At the LAK on r²SCAN geometries level, a Ga atom (neighbours O at 1.82, 1.85, 1.89 and 1.95 Å; nearest metal Ga at 3.03 Å; 2.82 Å from the defect) at interstitial H (charge 0; as H on metal; nearest metals Zn at 1.7 Å, Ga at 2.2 Å, Zn at 2.8 Å, Ga at 2.8 Å and Ga at 3.0 Å) in amorphous InGaZnO₄ (remark: a learned potential made the glass; the isotropic part lacks core polarization; this form is never the stable one in HSE06) shows a ⁶⁹Ga Fermi-contact hyperfine constant of -63.3 MHz, a principal value of A(⁶⁹Ga) with the smallest magnitude of -60.4 MHz, a principal ⁶⁹Ga hyperfine coupling constant of intermediate magnitude of -64.2 MHz and a largest-magnitude principal value of the ⁶⁹Ga hyperfine tensor of -65.2 MHz.